Simulation summary

DFT (PBEsol) gives YGa intermetallic (No. 63) (remark: doubtful) an average v$_{F}$ of 2.723 10⁵ m/s.
r2SCAN meta-GGA gives CaP (calcium phosphide) (No. 187) an E$_{f}$ of -1.23 eV/atom.